Calculated properties

Compound & Space group & Case & Method & Remark & Result \\
\hline
Co$_{2}$Pd$_{5}$Ni$_{5}$ & C2/m, No. 12 & - & GGA-PBEsol & - & lattice constant a 11.12 Å; lattice constant b 3.609 Å; lattice constant c 8.245 Å \\
TiTa$_{4}$W$_{5}$ & P4/mmm, No. 123 & - & SG4 & - & density of states within about 0.2 eV of the Fermi level 0.922 states/eV per atom \\
(001)-oriented NbVMo$_{3}$ surface & Cmcm, No. 63 & 8.8 Å thick layer & r²SCAN & - & density of states within about 0.2 eV of the Fermi level 0.714 states/eV per atom \\
Hf$_{3}$Ti$_{7}$Ga$_{3}$Sb$_{3}$ & P$\bar{6}$2m, No. 189 & neutral Sb antisite on the Hf site, supercell size: 32 atoms & r²SCAN+SOC & - & density of states within about 0.4 eV of the Fermi level 0.756 states/eV per atom \\
Cs$_{2}$FeF$_{6}$ & P$\bar{3}$m1, No. 164 & - & GGA-PBEsol & without LO-TO splitting & highest zone-center phonon frequency 540 cm⁻¹ \\
ordered Ta$_{0.5}$Nb$_{0.5}$N & P3m1, No. 156 & - & MACE-MPA-0 (machine-learned potential) & - & shear modulus (Hill average) 176.1 GPa; Young's modulus (Hill average) 450.9 GPa; elastic constant C11 632.8 GPa; elastic constant C12 241.2 GPa; elastic constant C13 208.0 GPa; elastic constant C33 521.3 GPa \\
Sc2CuGe2 & C2/m & (010) surface, 6.0 Å film & rev-vdW-DF2 & - & work function 4.00 eV \\
CrNi$_{4}$ & I4/m, No. 87 & - & MACE-MPA-0 (machine-learned potential) & - & bulk modulus 205 GPa \\
(100)-oriented LuCuO$_{3}$ surface & Pnma, No. 62 & 9.1 Å thick layer & r²SCAN & - & surface energy 1.21 J/m² \\
In$_{4}$Ga$_{3}$As$_{6}$Sb & R3m, No. 160 & - & HSE & - & calculated gap between filled and empty levels 0.079 eV \\
MgCd$_{3}$Zn$_{2}$O$_{6}$ & Pm, No. 6 & neutral O vacancy (site 3 of 6), supercell size: 24 atoms & r²SCAN & - & mean outward shift of the defect site's first shell of neighbours -0.151 Å; largest shift of a host atom 0.294 Å \\
(11$\bar{2}$0)-oriented PtPd$_{3}$ surface & P$\bar{6}$m2, No. 187 & 4.1 Å thick layer & r²SCAN+D3(BJ)+SOC & - & work function 4.82 eV \\
ordered Cd$_{0.6}$Zn$_{0.4}$Se$_{0.2}$Te$_{0.8}$ & I$\bar{4}$m2, No. 119 & - & GGA-PBEsol & - & elastic Debye temperature 184.4 K \\
Co$_{2}$HfSi$_{2}$ & I4/mmm, No. 139 & substitutional Bi on the Si site, sublattice concentration 1/10 & r²SCAN & - & lattice constant a 3.741 Å; lattice constant c 9.768 Å; mean distance from the doped site to its 5 nearest neighbours 2.490 Å; change in volume per atom 4.590 % \\
alpha-Y$_{2}$NCl$_{3}$ & - & neutral Cl vacancy (8-fold site), 24-atom simulation cell, with respect to the elemental phases & DFT-LDA & doubtful: it includes the strain energy of another functional's geometry & formation energy 4.70 eV \\
AgMnInTe$_{3}$ & P1, No. 1 & - & HSE & - & calculated widest gap near the Fermi level 1.278 eV; calculated gap between filled and empty levels 1.278 eV; largest spin moment on one atom 4.575 μB \\
Mg$_{2}$Sc$_{3}$Zr & P4/mmm, No. 123 & - & r²SCAN & - & bulk modulus 56 GPa \\
Ca3Hf2TaN6 & C2/m & (100) surface, 20.8 Å film & HSE & - & density of states within about 0.2 eV of the Fermi level 0.129 states/eV per atom \\
(110)-oriented Ti$_{4}$WCo$_{3}$ surface & P4/mmm, No. 123 & 10.7 Å thick layer & r²SCAN & - & work function 4.29 eV \\
HfTe & P-6m2 & (11-20) surface, 7.4 Å film & DFT-LDA & doubtful: it includes the strain energy of another functional's geometry & surface energy 1.26 J/m² \\
CaSnO$_{3}$ & R$\bar{3}$, No. 148 & substitutional Sc on the Sn site, Sc doping level: 25% & r²SCAN & - & lattice constant a 5.512 Å; lattice constant c 15.28 Å; mean distance from the doped site to its 6 nearest neighbours 2.125 Å; change in volume per atom 0.233 % \\
CaMg$_{3}$F$_{8}$ & Pm$\bar{3}$m, No. 221 & - & HSE & doubtful: the cell and its end members may not have kept one structure & energy of mixing from CaF2 and MgF2 in the Fm-3m structure 44.64 meV/atom \\
SrAuCuSi$_{2}$ & I$\bar{4}$m2, No. 119 & substitutional Ni on the Cu site, sublattice concentration 1/5 & GGA-PBEsol & - & substitution energy -0.30 eV \\
Na$_{3}$AsS$_{4}$ & Pmn2$_{1}$, No. 31 & - & PET-OMAD-S (machine-learned potential) & - & volume 27.0 Å³ per atom \\